Computed values

orthorhombic HfO2 (Pca2_1, #29), (100) surface plane, polar orthorhombic structure, axes b < c < a, 15.7 Å slab, cut between atomic planes 0.17 Å apart, with O outermost on both sides, reconstructed in a cell of 7.13 × 7.13 Å, on one of the slab's two faces, for the outermost O atom / r2SCAN meta-GGA (remark: may depend on the slab's thickness; not fully relaxed) / net Bader charge: -1.27 e / nearest O–Hf separation: 1.991 Å